crystal & theory & remark & result \\
\hline
the gas-phase reaction B(OtBu)3 → B(OtBu)2 + OtBu & ωB97M(2)//PBE0-D3(BJ) & not checked against measurements & reaction enthalpy for bond cleavage at 298 K 558.7 kJ mol⁻¹ \\
elementary step Ta(CH3)2Cl2* + * → Ta(CH3)2Cl* + Cl* on Al3Ta(110) with Al termination & optB88-vdW//rev-vdW-DF2 & the same calculation in rev-vdW-DF2 missed its lab check & intrinsic activation energy of the surface step, from the adsorbed reactant 0.50 eV \\